[r2SCAN+rVV10] cesium sodium molybdenum oxide (CsNaMoO₄) (F-43m): density = 2.87 g/cm^3, decomposition energy (negative if stable) = 116 meV atom⁻¹, E_coh = 4.93 eV atom⁻¹
[r2SCAN+rVV10] silver vanadium telluride (Ag₃VTe₄) (P-43m): density = 5.82 g/cm^3, decomposition energy (negative if stable) = 102 meV atom⁻¹, E_coh = 3.18 eV atom⁻¹
[r2SCAN+rVV10] La₃NTe₃ (Pnma): density = 6.17 g/cm^3, decomposition energy (negative if stable) = 36 meV atom⁻¹, E_coh = 5.45 eV atom⁻¹
[r²SCAN] barium lead titanium oxide (BaPbTi₂O₆) (I4mm): density = 6.83 g/cm^3, decomposition energy (negative if stable) = 4 meV atom⁻¹, E_coh = 6.08 eV atom⁻¹
[r²SCAN] bismuth scandium selenide (BiSc₆Se₄) (Cmcm): density = 5.52 g/cm^3, decomposition energy (negative if stable) = 45 meV atom⁻¹, E_coh = 4.79 eV atom⁻¹, density of states at the Fermi level = 0.71 per eV per atom
[r²SCAN] Ta-Co-Ni compound TaCoNi₂ (Pmmn): density = 12.29 g/cm^3, decomposition energy (negative if stable) = 4 meV atom⁻¹, E_coh = 5.76 eV atom⁻¹, density of states at the Fermi level = 0.39 per eV per atom
[r2SCAN+rVV10] La5IrAs4 (I4/m): density = 6.88 g/cm^3, decomposition energy (negative if stable) = 79 meV atom⁻¹, E_coh = 5.64 eV atom⁻¹
[r²SCAN] MoO₂ (molybdenum dioxide) (Pnma): density = 6.57 g/cm^3, decomposition energy (negative if stable) = 6 meV atom⁻¹, E_coh = 5.87 eV atom⁻¹; vs measured: MoO2 (P21/c): density 6470 kg/m³ (298 K); MoO2 (monoclinic, P21/c): cohesive energy 5.9898 eV per atom (0 K)
[GGA-PBEsol] Y5Ag2Bi (I4/mcm): density = 6.83 g/cm^3, decomposition energy (negative if stable) = 15 meV atom⁻¹, density of states at the Fermi level = 0.99 per eV per atom
[r²SCAN] Ba-La-Bi compound Ba₂La₂Bi₃ (R-3m): density = 6.15 g/cm^3, decomposition energy (negative if stable) = 105 meV atom⁻¹, E_coh = 3.79 eV atom⁻¹
[r²SCAN] Sc9ThN10 (Cmmm): density = 5.30 g/cm^3, decomposition energy (negative if stable) = 71 meV atom⁻¹, E_coh = 6.57 eV atom⁻¹, density of states at the Fermi level = 0.11 per eV per atom
[r2SCAN+rVV10] Ca₄YSbTe₄ (I4/m): density = 4.64 g/cm^3, decomposition energy (negative if stable) = 45 meV atom⁻¹, E_coh = 4.37 eV atom⁻¹
[r²SCAN] Hf₃NiPt₂AlSnSb (Imm2): density = 11.57 g/cm^3, decomposition energy (negative if stable) = 61 meV atom⁻¹, E_coh = 5.85 eV atom⁻¹
[r²SCAN] gallium iridium oxide (GaIr₂O₆) (P4₂/mnm), spin-paired calculation: density = 9.78 g/cm^3, E_coh = 5.03 eV atom⁻¹, density of states at the Fermi level = 0.412 per eV per atom
[r2SCAN+U] nickel cobalt oxide (NiCoO₂) (R-3m): density = 6.61 g/cm^3, decomposition energy (negative if stable) = 3 meV atom⁻¹
[r2SCAN+rVV10] RbGdIn₇Ga₃Te₁₂ (C2): density = 5.96 g/cm^3, decomposition energy (negative if stable) = 101 meV atom⁻¹, E_coh = 3.13 eV atom⁻¹
[r²SCAN] BaC₂ (barium carbide) (P3₁21): density = 3.84 g/cm^3, decomposition energy (negative if stable) = 49 meV atom⁻¹, E_coh = 5.84 eV atom⁻¹; vs measured: BaC2 (I4/mmm): density 3.9 g/cm³ (X-ray density)
[r²SCAN] W3Sn (P4/nmm): density = 15.12 g/cm^3, E_coh = 6.54 eV atom⁻¹, density of states at the Fermi level = 0.72 per eV per atom
[r²SCAN] Ni4B3 (C2/c): density = 7.60 g/cm^3, decomposition energy (negative if stable) = -16 meV atom⁻¹, E_coh = 5.59 eV atom⁻¹, density of states at the Fermi level = 0.39 per eV per atom; vs measured: density 7.43 g/cm³ (monoclinic, theoretical density from lattice)
[r2SCAN+rVV10] InGa3(BO3)4 (R32): density = 4.98 g/cm^3, decomposition energy (negative if stable) = 38 meV atom⁻¹, E_coh = 5.91 eV atom⁻¹
[r²SCAN] TiO (C2/m): density = 4.88 g/cm^3, E_coh = 6.49 eV atom⁻¹, density of states at the Fermi level = 0.352 per eV per atom; vs measured: TiO (NaCl structure, Fm-3m): density 4.93 g/cm³ (about 16% of lattice sites vacant); TiO (phase not stated): cohesive energy 1238.8 kJ/mol (enthalpy of atomisation at 298.15 K)
[r²SCAN] GaSiAsSe (R3m): density = 4.21 g/cm^3, decomposition energy (negative if stable) = 35 meV atom⁻¹, E_coh = 3.62 eV atom⁻¹
[HSE06] Sr₁₆AcBi₇Sc₇TaO₄₈ (P-1): density = 6.48 g/cm^3
[SCAN] Ru2Nb3O10 (P42/mnm): density = 6.31 g/cm^3, density of states at the Fermi level = 0.19 per eV per atom